r2SCAN+rVV10 and r2SCAN predicts that InBa3Se4Br [#140] has an average longitudinal optical (LO) phonon energy of 17 meV.